First-principles data

When Ge2Si (Imm2) (at 2 GPa) is calculated with LDA, the hole conductivity effective mass (directional harmonic mean) is 0.142 m0.
When Sc2CO (R-3m) is calculated with WC, the electronic DOS in a window of about ±0.2 eV centered on the Fermi energy is 0.079 states/eV per atom.
We ran rev-vdW-DF2 on Sc2Ge2Te5 (P-3m1) (uniaxial [11-20] strain of -1.2%) and found that its a-axis length is 4.165 Å, its lattice constant c is 17.11 Å, its mass per unit volume is 5.683 g/cm3, its mean nearest-neighbor separation is 2.910 Å, its smallest first-neighbour distance of tellurium is 2.838 Å and its longest Te–neighbour distance in the first coordination sphere is 3.071 Å.
We ran SevenNet-0 (machine-learned potential) on TiVO4 (I41md) and found that its volume per atom is 10.6 Å3/atom.
We ran r2SCAN0 on InAlPAs (Pmm2) and found that its theoretical bandgap energy is 2.52 eV.
When MgPbZr2S6 (Pmm2) (ε_biax = +0.5% in the (100) plane) is calculated with PET-OMAD-S (machine-learned potential), the volume per atom is 27.3 Å3/atom.
When NbMoPt6 (P-6m2) is calculated with vdW-DF2, the electronic DOS in a window of about ±0.2 eV centered on the Fermi energy is 0.592 states/eV per atom.
When PtIrSi2 (Pmn21) is calculated with PBE, the electronic DOS in a window of about ±0.2 eV centered on the Fermi energy is 0.130 states/eV per atom.